Simulation summary

Crystal & Case & Method & Remark & Binding energy of occupied level 2 (counted from the highest, with levels of like energy grouped) [eV] & Binding energy of occupied level 3 (counted from the highest, with levels of like energy grouped) [eV] & Binding energy of occupied level 4 (counted from the highest, with levels of like energy grouped) [eV] & Binding energy of occupied level 5 (counted from the highest, with levels of like energy grouped) [eV] & Binding energy of occupied level 6 (counted from the highest, with levels of like energy grouped) [eV] & Binding energy of occupied level 7 (counted from the highest, with levels of like energy grouped) [eV] \\
\hline
gaseous GaF3(py) & name: trifluoro(pyridine)gallium & G0W0@ωB97X-D3(BJ)//ωB97X-D3(BJ) & not checked against measurements & 12.1 & 12.7 & 13.4 & 13.6 & 14.0 & 14.5 \\
gaseous MgCp(tBu) & name: (tert-butyl)(cyclopentadienyl)magnesium & G0W0@ωB97X-D3(BJ)//ωB97X-D3(BJ) & not checked against measurements & 8.9 & 11.2 & 12.7 & 13.1 & 13.2 & 13.6 \\
gaseous InMe2(O2CH) & name: (formato)dimethylindium & G0W0@ωB97X-D3(BJ)//ωB97X-D3(BJ) & not checked against measurements & 10.7 & 11.2 & 13.5 & 14.1 & 15.1 & 15.8 \\
gaseous CdCl2 & name: cadmium dichloride & G0W0@ωB97X-D3(BJ)//ωB97X-D3(BJ) & not checked against measurements & 12.0 & 12.5 & 13.2 & 19.4 & 19.7 & 24.6 \\